Computed values

* trigonal AgCu2 in #151, (0001) facet, slab thickness = 13.0 Å: DFT-HSE06 density of states within about 0.2 eV of the Fermi energy 0.258 states/eV per atom
* hexagonal La3RhIn3Sn2 in #189: r²SCAN+SOC density of states within about 0.2 eV of the Fermi energy 0.422 states/eV per atom
* orthorhombic Ta5Au in #65: DFT-r2SCAN density of states within about 0.2 eV of the Fermi energy 0.891 states/eV per atom
* orthorhombic CoNi2Te2 in #72, (010) facet, slab thickness = 15.5 Å: DFT-HSE06 density of states within about 0.2 eV of the Fermi energy 0.368 states/eV per atom
* Zr3Co2PdAl3 in P-62m, (10-10) surface, 12.0 Å film: DFT (LDA) density of states within about 0.2 eV of the Fermi energy 0.816 states/eV per atom
* tetragonal WRu2Si in #123, (110) facet, slab thickness = 6.0 Å: DFT-HSE06 density of states within about 0.2 eV of the Fermi energy 0.469 states/eV per atom
* tetragonal Ti2Pd2Ag in #127, (100) facet, slab thickness = 3.7 Å: HISS density of states within about 0.2 eV of the Fermi energy 0.563 states/eV per atom
* tetragonal Pd7GaAs2 in #139: DFT-PBEsol density of states within about 0.2 eV of the Fermi energy 0.345 states/eV per atom, shear modulus (VRH average) 55.07 GPa, E_VRH 149.2 GPa, c11 224.7 GPa, c12 149.7 GPa, c13 145.1 GPa
* trigonal Pd2Ag7 in #162, (10-10) facet, slab thickness = 12.8 Å: r²SCAN+SOC (remark: doubtful) density of states within about 0.2 eV of the Fermi energy 0.369 states/eV per atom
* monoclinic La3Al4Ge2 in #12: DFT-HSE06 density of states within about 0.2 eV of the Fermi energy 0.286 states/eV per atom
* monoclinic Ca2Pt2GaSn3 in #8, (010) facet, slab thickness = 8.7 Å: DFT-r2SCAN density of states within about 0.2 eV of the Fermi energy 0.369 states/eV per atom
* cubic MgYPt2 in #225, (110) facet, slab thickness = 7.0 Å: DFT (LDA) (remark: doubtful) density of states within about 0.2 eV of the Fermi energy 0.286 states/eV per atom
* CaYS2, slab cut parallel to the (110) plane, roughly 11 Å in thickness, a {100} face of the cubic parent, outermost calcium substituted with barium: DFT-PBEsol density of states within about 0.2 eV of the Fermi energy 0.564 states/eV per atom
* hexagonal TiNiSi in #189, (10-10) facet, slab thickness = 15.7 Å: DFT-r2SCAN density of states within about 0.2 eV of the Fermi energy 0.680 states/eV per atom
* PtTa2Se6 in C2/m, sheet, 1 layer: HSE06+D3(BJ) density of states within about 0.2 eV of the Fermi energy 0.141 states/eV per atom
* tetragonal Y5PtSe4 in #139, (100) facet, slab thickness = 8.0 Å: r²SCAN+D3(BJ) density of states within about 0.2 eV of the Fermi energy 0.590 states/eV per atom
* tetragonal VAu3 in #129, (100) facet, slab thickness = 4.7 Å: r²SCAN+SOC density of states within about 0.2 eV of the Fermi energy 0.317 states/eV per atom
* YMnPdSi2, (100) film, about 8 Å thick: DFT-r2SCAN density of states within about 0.2 eV of the Fermi energy 0.391 states/eV per atom, electron spin polarization in an energy window around E_F 38.79 %, maximum local spin moment 3.856 μ_B
* hexagonal MnSn in #191: optB86b-vdW density of states within about 0.2 eV of the Fermi energy 0.547 states/eV per atom, electron spin polarization in an energy window around E_F -47.22 %, maximum local spin moment 2.346 μ_B
* PdAuAl4 in P4/mmm, (101) surface, 10.3 Å film: DFT-r2SCAN density of states within about 0.2 eV of the Fermi energy 0.365 states/eV per atom
* ReB2-type WB2 in #194: DFT-PBEsol density of states within about 0.2 eV of the Fermi energy 0.122 states/eV per atom
* hexagonal Ca3Au2AgIn3 in #189: vdW-DF3-opt2 (remark: doubtful) density of states within about 0.2 eV of the Fermi energy 0.546 states/eV per atom
* tetragonal Zr2NbIn in #123, (110) facet, slab thickness = 9.9 Å: DFT-HSE06 density of states within about 0.2 eV of the Fermi energy 1.022 states/eV per atom
* HfIn2, slab cut parallel to the (010) plane, film thickness ~14 Å: SCAN+rVV10 density of states within about 0.2 eV of the Fermi energy 0.362 states/eV per atom